Simulation summary

At the r²SCAN+rVV10 level, the reaction C6H15Si* + H2 → C6H16Si + H* at a full inhibitor layer of butyl(dimethylamino)dimethylsilane (bound by SiMe2(nBu)(NMe2) + H* → SiC6H15* + C2H7N; 2.7 per nm²) on amorphous Al2O3 with 7.2 OH per nm² (1.11 nm² cell) (remark: one patch of a glass that a learned potential made; the slab has a lower form) shows a Si–H separation at the saddle point for the bond that forms of 1.76 Å, a H–O separation at the saddle point for the bond that forms of 1.10 Å, a H-H separation in the transition state, bond broken in the reaction of 1.19 Å, a dTS(Si–O) of the bond cleaved in the reaction of 1.82 Å and a lower limit of the transition-state imaginary frequency of 820 cm-1.